reaction Rh(Me-amd)(CO)* → Rh(Me-amd)* + CO* on Rh(111), Me-amd: N,N'-dimethylacetamidinate
functional: RPBE//rev-vdW-DF2
remark: an earlier saddle may be higher; the top lies below the separated reactants or products
activation barrier relative to the adsorbed reactant: 0.59 eV

Be + Mo system (two neutral atoms in free space), lowest-energy state found, classical scattering from the repulsive branch, as a function of c.m. collision energy
functional: scalar-relativistic Hartree-Fock
remark: not checked against measurements
σm at 100 eV: 2.26 Å²
σm at 300 eV: 1.21 Å²
σm at 1000 eV: 0.534 Å²
σm at 3000 eV: 0.217 Å²

clean amorphous InGaZnO4 surface, etch step *In + *OH + HBr(g) → *In-Br + H2O(g) (HBr turning OH into H2O, with its Br going to In; once the site has reacted with 1 HBr), 1.16 nm² supercell
functional: r2SCAN+rVV10
remark: one patch of a glass that a learned potential made; the reference surface relaxed to a lower form
zero-point energy correction to the activation barrier, relative to the adsorbed state: -0.04 eV
zero-point vibrational energy correction to the TS energy, with separated reactants as the zero of energy: -0.01 eV
ΔZPE_ads (before reaction): 0.03 eV

2H-aluminium nitride, mercury incorporated on the aluminum sublattice (HgAl), total spin moment of 1 μB in the 0 charge state and 0 μB in the -1 charge state
functional: DFT-r2SCAN
remark: from an extrapolated curve; such barriers missed their lab check, and real ones can be far lower
classical hole-capture energy barrier from the crossing of the configuration-coordinate curves, initial charge -1: 0.09 eV

Ru(0001) (clean surface), reaction Ru(tmm)(CO)3 → Ru(tmm)(CO)2* + CO* (Ru(tmm)(CO)3 = tricarbonyl(trimethylenemethane)ruthenium) at a full inhibitor layer of trimethoxy(propyl)silane (bound by Si(nPr)(OMe)3 → SiC6H15O3* + ½ H2; 1.9 per nm²), less one molecule per cell,, surface cell area 1.57 nm²
functional: r2SCAN+rVV10
remark: not checked against measurements; other bonds change too
transition-state energy relative to the separated reactants: -4.03 eV
change in transition-state energy due to the inhibitor (inhibited − uninhibited, most favorable site on each): -0.09 eV
ΔE, separated reactants → adsorbed products: -4.15 eV

Al(CH3CH(CH2)CH3)2Cl adsorbed on the Al/Sc-terminated Al3Sc(111) surface
functional: r2SCAN+rVV10//rev-vdW-DF2
remark: the same calculation in rev-vdW-DF2 missed its lab check on binding energies
free energy of adsorption with harmonic vibrational contributions at 200 °C and 10 Pa: -0.49 eV
free energy of adsorption with harmonic vibrational contributions at 300 °C and 10 Pa: -0.19 eV
free energy of adsorption with harmonic vibrational contributions at 400 °C and 10 Pa: 0.11 eV

third intermediate in the aqueous cleavage of the Si-O bond of SiF3-OSi(OH)3 (a cluster model of SiO2) by water (helped by HF), 3 further explicit waters, etchant at 1 mol/L, associative path; at this point: adduct
functional: B3LYP-D4/C-PCM
Si–O distance to the leaving group: 1.854 Å

decomposition of surface-bound CCCHCO to surface-bound CHCC and CO on silicon-terminated CoSi2(111)
functional: RPBE//rev-vdW-DF2
activation barrier relative to the adsorbed reactant: 0.91 eV

HCl-treated bixbyite In2O3(111) (bare before treatment, 5.1 HCl/nm² adsorbed), 1.78 nm² supercell
functional: rev-vdW-DF2//r2SCAN+rVV10
remark: a rebuilt layer, which a real surface needn't reach
ΔE_vac vs. the unmodified surface (referenced to the potential deep in the slab): 0.47 eV

anatase TiO2, (001) film at -1% biaxial strain, space group I41/amd
functional: DFT-PBEsol
remark: not checked against measurements
strain energy with respect to the stress-free structure: 6.0 meV per formula unit
average biaxial stress (+ tensile, − compressive): -2.7 GPa

near-interface N-Ga3 dangling bond for Al2O3 on Al0.25Ga0.75N(0001), interface 2 (Al2O3 on N-polar Al0.25Ga0.75N(000-1)), 1.2 Å into the Al0.25Ga0.75N
functional: HISS
remark: one site in one model; the same calculation in HSE06 failed its lab check on Si and SiC
energy of the 0/-1 transition level relative to the valence-band edge of Al0.25Ga0.75N: 1.99 eV

interstitial H near the interface of Al2O3 on Si(001), 7.9 Å into the Si from interface 2, the lower (001) face of Si against Al2O3, bonded to 2 Si at charge +1, bonded to 1 Si at charge -1
functional: DFT-r2SCAN
remark: one site in one model; a metastable level in HSE06; the same calculation in HSE06 missed its lab check
(+1/0) charge transition level above the Si VBM: 0.52 eV
(0/-1) charge transition level above the Si VBM: 0.56 eV